DFT results

polar o-phase (Pca21) ZrO₂ (100) film with 6 layers of metal ions and vacuum on both sides, polar axis c, with 3 H2O taken up on each face per 26 Å² cell by HSE06 on r²SCAN+rVV10 geometries (remark: not checked against measurements) -> E − E_ref (ref.: bulk monoclinic P21/c with isolated H₂O at 0 K) -19.0 meV per cation, ΔE_bulk of the parent phase relative to the m-phase (P21/c) 62.7 meV per cation